InGaS2, sheet, on the lattice of InGaSe2 by HSE → computed bandgap energy 2.18 eV